Simulation summary

monoclinic Nb3TaN4 [C2, #5], V_Ta^0, vs. pure elements, 32 atoms/cell
functional: MACE-MPA-0 (machine-learned potential)
E_f: 2.25 eV

trigonal Zr2TiN3 [P-3m1, #164], V_Ti^0, vs. pure elements, 24 atoms/cell
functional: optB88-vdW
remark: doubtful: it includes the strain energy of another functional's geometry
E_f: 3.50 eV

tetragonal NbTiSr2O6 [P4/mmm, #123], V_O^0 (next to 1 Nb and 1 Ti), vs. pure elements, 30 atoms/cell
functional: DFT (PBE)
remark: doubtful: it includes the strain energy of another functional's geometry
E_f: 6.10 eV

Mo4Se7Te [Pm], neutral Se vacancy (site 5 of 7), 24-atom cell, from the pure elements
functional: PBE+D3(BJ)
E_f: 3.26 eV

Mg2ZnO3 [P-1], neutral O vacancy (site 2 of 4), 24-atom cell, from the pure elements
functional: SevenNet-l3i5 (machine-learned potential)
E_f: 6.05 eV

Mg2GaAl3O8 [R-3m], neutral O vacancy (next to 3 Al and 1 Mg), 28-atom cell, from the pure elements
functional: DFT (PBE)
remark: doubtful: it includes the strain energy of another functional's geometry
E_f: 6.61 eV

trigonal AlIn2P2Sb [P-3m1, #164], V_Al^0, vs. pure elements, 24 atoms/cell
functional: DFT (PBEsol)
E_f: 2.15 eV

monoclinic AlGa3As3Sb [Pm, #6], V_Al^0, vs. pure elements, 32 atoms/cell
functional: PET-MAD-S 1.6+D3(BJ) (machine-learned potential)
E_f: 3.17 eV